ordered In0.5Ga0.5Se (space group No. 6) by DFT (LDA) => me* 0.06 mₑ
CuPt-ordered In0.5Al0.5P (space group No. 160) by DFT-PBE => mean atomic volume 23.5 Å³ per atom
Ta8BC3 (space group No. 89) by DFT-PBEsol => bulk modulus 282 GPa
Pt3CuAl4 (space group No. 146) by DFT-PBE => unit-cell edge length a 6.906 Å, c-axis lattice parameter 8.486 Å
Hf3ZrSe6Te2 (space group Pm), neutral Se vacancy (site 2 of 6), 24-atom cell by PBE+D3(BJ) (remark: doubtful: the moment doesn't fit the electron count, so bands are partly filled on this k-mesh) => computed energy of the lowest unoccupied state relative to the highest occupied state 0.000 eV
willemite-II Si3N4, O on the N site (O_N), 1 in 16 by DFT-PBE (remark: doubtful) => net spin magnetization integrated over the cell 0.252 μB, largest single-site spin moment (m_max) 0.059 μB
SiO2 (space group No. 9), (010) slab, 13.2 Å film by PBE+D3(BJ) => CBM depth below vacuum 4.95 eV [lab value: SiO2 (amorphous): electron affinity 0.9 eV (300 K, approximate)]
ordered W0.5Mo0.5O2 (space group No. 8), freestanding sheet, 3 layers by DFT-HSE06 => computed bandgap energy 1.52 eV
Pt (space group No. 225), neutral H interstitial defect (H_i), 27-atom cell, from the pure elements by optB86b-vdW (remark: doubtful: it includes the strain energy of another functional's geometry) => formation enthalpy 0.71 eV
LiRhAl2 (space group No. 139), neutral vacant Rh site (Va_Rh), under +2% of biaxial strain in the (001) plane, 32-atom cell, from the pure elements by DFT-PBEsol => formation enthalpy 3.16 eV
FeRu3 (space group P63/mmc), (0001) surface, 6.2 Å film by DFT-PBEsol (remark: doubtful) => average nearest-neighbor distance 2.492 Å, film thickness (nucleus to nucleus) 4.036 Å, shortest interatomic distance 2.461 Å
Ga2Al3Sb5 (space group Cm), (11-20) surface, 4.3 Å film by DFT-HSE06 => CBM depth below vacuum 3.51 eV